crystal	symmetry	system	functional	remark	result
InGaN₂	P4̄m2	As_N defect (next to 4 In), 1 in every 16 substituted	r2SCAN	-	calculated HOMO-LUMO gap 0.000 eV
Ga₅PNAs₂Sb	Cm	-	r2SCAN	-	cell volume per atom 20.6 A^3/atom
HgZn4Te5	Imm2	(100) surface, 8.7 Å film	HSE06	-	valence band maximum below the vacuum level 5.67 eV
alpha-NbPt₃	-	Pd_Pt defect (site 2 of 2), 1 in every 24 substituted	PBEsol	-	substitutional energy 0.22 eV
spinel zinc gallium oxide	Fd3̄m	P_O defect, 1 in every 16 substituted	HSE06	-	calculated widest gap in the density of states around E_F 1.621 eV; calculated HOMO-LUMO gap 0.000 eV
Rb2CdSnCl6	R-3	(10-10) surface, 4.4 Å film	HSE06	-	calculated band-gap energy 4.81 eV
Hf2NbTi2C5	R-3m	neutral Ti-on-Nb antisite, 40-atom cell, from the pure elements	r²SCAN+SOC	doubtful: it includes the strain energy of another functional's geometry	defect formation energy -0.56 eV
LaIr2SnGe	Cmme	-	r2SCAN	-	cell parameter a 6.254 Å; lattice parameter b 6.256 Å; c lattice constant 10.45 Å
BaPtBi3	Pmn21	(010) surface, 6.5 Å film	vdW-DF-C09	-	electron work function 3.03 eV
Mn₂Fe₃Co	P3m1	-	PBEsol	-	density of states within about 0.4 eV of the Fermi energy 1.161 states/eV per atom; DOS spin polarization near E_F 50.69 %; maximum atom-resolved spin moment 2.380 μ_B
InMnI₃	C2/m	(110) face, 8.5 Å slab	HSE12	not the ground state	calculated band-gap energy 3.23 eV
Fr₂NaTlCl₆	Fm3̄m	Br_Cl defect, Br doping level: 4.17%	PBEsol	-	calculated HOMO-LUMO gap 1.743 eV
Zr3V2C5	C2/m	Ge substituting for C (next to 3 V and 3 Zr), 1 in 15	PBEsol	-	density of states within about 0.4 eV of the Fermi energy 0.330 states/eV per atom
Ba₂Au₃Cu	Fmmm	neutral v_Au defect (site 1 of 2), 36-atom supercell, elemental reference states	HSE06	doubtful: it includes the strain energy of another functional's geometry	defect formation energy 1.20 eV
CaZrO₃ (calcium zirconium oxide)	Cmcm	(010) face, 5.2 Å slab	HSE06	-	calculated smallest valence-to-conduction band gap at the same k-point 2.801 eV
HfIn₂	P4/mmm	neutral Hfᵢ defect, 24-atom simulation cell	r2SCAN	-	density of states within about 0.4 eV of the Fermi energy 0.593 states/eV per atom